At the r2SCAN level, the Yb-Pd-Sn compound YbPdSn (No. 189) shows a L* of 78, a redness (a*) of 0.00, a b* value of 4 and a CIELAB chroma C* of 4.

At the r2SCAN level, La3Rh2Cu2Ge4 (lanthanum rhodium copper germanide) (No. 71) shows a L* of 72, a redness (a*) of -1, a b* value of 3 and a CIELAB chroma C* of 3.

According to r2SCAN, CuIrS4 (copper iridium sulfide) (No. 14) has a L* of 65, a redness (a*) of 7, a b* value of 4 and a CIELAB chroma C* of 8.

According to r2SCAN, the Mn-Fe-Rh compound MnFe2Rh3 (No. 123) has a L* of 82, a redness (a*) of -2, a b* value of 2 and a CIELAB chroma C* of 3.

At the r2SCAN level, the Sr-Ag-Au compound Sr4AgAu (No. 123) shows a L* of 88, a redness (a*) of -4, a b* value of 6 and a CIELAB chroma C* of 7.

At the r2SCAN level, Ti4AuGaN2 (P-6m2) shows a L* of 78, a redness (a*) of 0.00, a b* value of 1 and a CIELAB chroma C* of 1.

According to r2SCAN, Sr2CaAg4Zn3 (P-4m2) has a L* of 88, a redness (a*) of 1, a b* value of 0.00 and a CIELAB chroma C* of 1.

According to r2SCAN, HfCu6Ga6 (Immm) has a L* of 80, a redness (a*) of 2, a b* value of -1 and a CIELAB chroma C* of 2.